Simulation summary

harmonic transition-state theory on RPBE//rev-vdW-DF2 gives the reaction Al(N(CH3)2)2(Cp)* → Al(N(CH3)2)2* + (Cp)* on Al/Rh-terminated RhAl(110) (remark: an earlier saddle may be higher) a base-10 logarithm of the forward reaction rate constant in s⁻¹ at 200 °C of 13.0, a base-10 logarithm of the forward reaction rate constant in s⁻¹ at 300 °C of 13.1, a base-10 logarithm of the forward reaction rate constant in s⁻¹ at 400 °C of 13.1, a log10 of the reverse reaction rate per site in s⁻¹ at unit coverages and 300 °C of 2.0 and a log10 of the fraction of gas-phase collisions with the surface that lead to reaction at 300 °C of -6.8. HSE06 ΔSCF on r2SCAN+rVV10 geometries predicts that a surface O atom (bonded to 3 Hf, and to Al of the adsorbate; 1.1 Å below the adsorbate-free surface's top heavy atom) beside intact adsorbed AlCl3 on hydroxylated monoclinic HfO2(-111), with 2.3 terminal OH and 2.3 bridging OH per nm² (coverage 0.76 per nm²) (remark: its lab check passed, but had no case like this) has an O 1s core-level binding energy (CLBE, from the surface's pre-adsorption vacuum level, aligned to one measured peak) of 535.33 eV and a ΔEB(O 1s) relative to the substrate line of 0.13 eV. r2SCAN+rVV10//rev-vdW-DF2 predicts that surface-bound OH on the mixed Co/Si-terminated (100) plane of CoSi (1.17 nm² of surface per periodic cell) (remark: not checked against measurements; the energy of spin polarization is rev-vdW-DF2's; the slab's lower magnetic state isn't used) has an average formation energy per adsorbate with respect to H2O and H2 gases, 0.9 adsorbates/nm² of -0.98 eV, an average formation energy per adsorbate with respect to H2O and H2 gases, 3.4 adsorbates/nm² of -0.96 eV and an average formation energy per adsorbate with respect to H2O and H2 gases, 5.1 adsorbates/nm² of -0.93 eV. binary-encounter-Bethe (BEB) theory on Hartree-Fock orbitals with an ωB97M-V threshold predicts that gaseous AsBr3 (name: arsenic tribromide) (remark: not checked against measurements) has a kiz (Maxwellian, Te = 2 eV) of 4.2e-16 m³/s, a kiz (Maxwellian, Te = 3 eV) of 3.7e-15 m³/s, a kiz (Maxwellian, Te = 5 eV) of 2.4e-14 m³/s and a kiz (Maxwellian, Te = 10 eV) of 1.2e-13 m³/s. PBEsol ΔSCF on HSE06 geometries gives a Si atom (bonded to 4 O at 1.60 to 1.67 Å; 2.4 Å into the amorphous SiO2 from the interface at the N face (000-1) of GaN) in a stack of GaN/SiO2 heterostructure formed on the polar surfaces of GaN (remark: atoms' shifts narrowly missed their lab check; one small model of the interface; the frozen core made Si's shifts 12% too large in test molecules) a silicon 2p binding energy minus its average over the interior of the amorphous SiO2 layer of -0.89 eV, an initial-state contribution to the Si 2p core-level shift relative to the mean line inside the amorphous SiO2 of -0.57 eV and a total minus initial-state Si 2p core-level shift (both relative to the mean line inside the amorphous SiO2) of -0.32 eV. CCSD(T)//ωB97X-D3(BJ) predicts that the Hf(NH2) + Cl⁻ channel of DEA to gaseous HfCl(NH2) (remark: not checked against measurements; the spin-orbit correction may lower a closed shell slightly too much) has a 0 K thermochemical limit for the reaction of 1.71 eV. r2SCAN+rVV10 predicts that the reaction SiH2* → SiH* + H* (decomposition of an adsorbed fragment; the group's H moves to a surface Si atom that is two bonds from its site) bridging the two atoms of one dimer (Si and Si) on otherwise clean silicon(001)-2×1 with one carbon atom in the nearest like top site not bonded to the site (cell cross-section 2.36 nm² parallel to the surface) (remark: the path was followed in a higher electronic state) has a H-Si bond length of the newly formed bond in the product of 1.49 Å. rev-vdW-DF2 predicts that the band of the symmetric N-H stretch of weakly hydrogen-bonded NH2 bonded to Si (one mode per cell) at the reacting site after the step N-H* + HfCp(NMe2)3 → N-Hf(C5H5)(NMe2)2* + HNMe2 on β-Si3N4(0001) with surface densities of 6.0 nm⁻² for NH2 and 6.0 nm⁻² for NH (cell covering 1.5 square nanometres) (remark: not checked against measurements; the product may have lower forms) has a per-cell infrared absorption intensity for light polarized normal to the surface of 1.9 km/mol.